Crystal  Symmetry  Case  Method  Result
In2Al2AsSb3  Pmm2, #25  +1.6% (100) biaxial strain  PBEsol  lowest optical phonon frequency at Γ (imaginary shown as negative) 37.96 cm-1
InTe  R3m, #160  -  PBE+D3(BJ)  lowest optical phonon frequency at Γ (imaginary shown as negative) 33.39 cm-1
LiCuClBr  P3m1  -  r²SCAN  lowest optical phonon frequency at Γ (imaginary shown as negative) 37.89 cm-1
AlBN2  P3m1, #156  pressurized to 8 GPa  LDA  lowest optical phonon frequency at Γ (imaginary shown as negative) 304.9 cm-1; mean clamped-ion dielectric constant 4.811
Al2AsSb  P3m1  +2% biaxial strain in the (0001) plane, other dimensions held  PET-OMAD-S (machine-learned potential)  lowest optical phonon frequency at Γ (imaginary shown as negative) 61.86 cm-1
Li4SiCO6  C2, #5  -  MACE-MPA-0 (machine-learned potential)  lowest optical phonon frequency at Γ (imaginary shown as negative) -146.7 cm-1
SrCdF4  R-3m, #166  -  PBEsol  lowest optical phonon frequency at Γ (imaginary shown as negative) 83.72 cm-1; mean clamped-ion dielectric constant 2.557; long-wavelength index of refraction (isotropic average) 1.599; ne − no -0.012
β-Sn  -  uniaxial [110] strain of -0.8%  PET-OMAD-S (machine-learned potential)  lowest optical phonon frequency at Γ (imaginary shown as negative) 40.45 cm-1
WSeTe  -  atomically thin sheet, isotropic in-plane strain of -1%  CHGNet 0.3.0 (machine-learned potential)  lowest optical phonon frequency at Γ (imaginary shown as negative) 89.63 cm-1
3R-CaSi2  R-3m, #166  -  MACE-MPA-0 (machine-learned potential)  lowest optical phonon frequency at Γ (imaginary shown as negative) 162.2 cm-1
CoPt7Ni6  C2/m, #12  -  MACE-MPA-0 (machine-learned potential)  lowest optical phonon frequency at Γ (imaginary shown as negative) 54.54 cm-1
SrAl2NbO6  R32, #155  -  SevenNet-0 (machine-learned potential)  lowest optical phonon frequency at Γ (imaginary shown as negative) -228.7 cm-1
Cs2Ca2Cl5Br  Cmmm  -  rev-vdW-DF2  lowest optical phonon frequency at Γ (imaginary shown as negative) 13.92 cm-1
ScSbSe2Te  R3m, #160  -  PBE+D3(BJ)  lowest optical phonon frequency at Γ (imaginary shown as negative) 52.23 cm-1
Pd3Ta  I4/mmm, #139  lattice parameters set to Pd3Cu values  MACE-MPA-0 (machine-learned potential)  lowest optical phonon frequency at Γ (imaginary shown as negative) 129.2 cm-1
HgZnS2  P3m1, #156  +1% (10-10) biaxial strain  PET-OMAD-S+D3(BJ) (machine-learned potential)  lowest optical phonon frequency at Γ (imaginary shown as negative) 36.82 cm-1
Ir3CuAl12  Pmm2, #25  -  PET-OMat-S (machine-learned potential)  lowest optical phonon frequency at Γ (imaginary shown as negative) -56.61 cm-1
CdHgZn2S4  P3m1, #156  +1% (10-10) biaxial strain  PBEsol  lowest optical phonon frequency at Γ (imaginary shown as negative) 30.17 cm-1
CdHgTe2  P3m1  -  LDA  lowest optical phonon frequency at Γ (imaginary shown as negative) 22.81 cm-1
Sn2GeSi  P-4m2, #115  -  PBE+D3  lowest optical phonon frequency at Γ (imaginary shown as negative) 56.06 cm-1
ScIn3O6  P-3m1, #164  -  PBE  lowest optical phonon frequency at Γ (imaginary shown as negative) -63.06 cm-1
CdS  P6_3mc, #186  lattice parameters set to CdSe values  PBEsol  lowest optical phonon frequency at Γ (imaginary shown as negative) 52.88 cm-1
Al3In  Pm-3m, #221  -0.75% (111) biaxial strain  LDA  lowest optical phonon frequency at Γ (imaginary shown as negative) 82.67 cm-1
C11b WSi2  -  uniaxial [001] strain of -1%  PET-OMat-S (machine-learned potential)  lowest optical phonon frequency at Γ (imaginary shown as negative) 255.6 cm-1